DFT results

TlV2O6 [C2/m] by DFT-r2SCAN -> real permittivity ε′ at 633 nm 5.1, imaginary dielectric function ε2(633 nm) 0.73
PdZrTe3 [No. 11] by r2SCAN+rVV10 -> real permittivity ε′ at 633 nm 5.6, imaginary dielectric function ε2(633 nm) 11
Pt4GaBi5 [No. 12] by DFT-r2SCAN -> real permittivity ε′ at 633 nm -6.7, imaginary dielectric function ε2(633 nm) 23
LuZrSb [No. 139] by DFT-r2SCAN -> real permittivity ε′ at 633 nm 5.0, imaginary dielectric function ε2(633 nm) 12
Y3IrC4 [No. 12] by DFT-r2SCAN -> real permittivity ε′ at 633 nm -1.8, imaginary dielectric function ε2(633 nm) 13
CoRh2InB [No. 123] by DFT-r2SCAN -> real permittivity ε′ at 633 nm -2.5, imaginary dielectric function ε2(633 nm) 29
TiV2Si6 [No. 21] by DFT-r2SCAN -> real permittivity ε′ at 633 nm 14, imaginary dielectric function ε2(633 nm) 24
WRu2P [No. 123] by DFT-r2SCAN -> real permittivity ε′ at 633 nm 17, imaginary dielectric function ε2(633 nm) 36
Sc4BBr2Cl3 [No. 12] by DFT-r2SCAN -> real permittivity ε′ at 633 nm 5.2, imaginary dielectric function ε2(633 nm) 7.9
Zr8Cu3Ag [P4/mmm] by DFT-r2SCAN -> real permittivity ε′ at 633 nm -0.47, imaginary dielectric function ε2(633 nm) 22
Y3Cu [No. 71] by DFT-r2SCAN -> real permittivity ε′ at 633 nm -0.85, imaginary dielectric function ε2(633 nm) 14
La8O5N3 [No. 166] by DFT-r2SCAN -> real permittivity ε′ at 633 nm -2.7, imaginary dielectric function ε2(633 nm) 0.57
AuGaGe [No. 186] by DFT-r2SCAN -> real permittivity ε′ at 633 nm 9.1, imaginary dielectric function ε2(633 nm) 16
Ca2Ag3ZnAl4 [No. 115] by DFT-r2SCAN -> real permittivity ε′ at 633 nm -9.9, imaginary dielectric function ε2(633 nm) 13
fluorite-type CoSi2 [Fm-3m] by DFT-r2SCAN -> real permittivity ε′ at 633 nm 0.63, imaginary dielectric function ε2(633 nm) 3.9
Ni2CuZn [P4/mmm] by DFT-r2SCAN -> real permittivity ε′ at 633 nm -6.4, imaginary dielectric function ε2(633 nm) 19